First-principles data

rhombohedral ordered In₀.₅Ga₀.₅S (space group R3m, rhombohedral), (0001)-plane biaxial strain: -2%; PBEsol on HSE06 bands + spin-orbit coupling; one-third of the trace of the hole mobility tensor at 300 K: 48.65 cm²/Vs; average hole mobility in the strained plane at 300 K: 10.95 cm²/Vs; μh,⊥ (⊥ to strained plane, T = 300 K): 124.0 cm²/Vs
Sn2TiTe6 (space group C2/m); LDA (remark: doubtful: it includes the strain energy of another functional's geometry); heat of formation: -0.23 eV/atom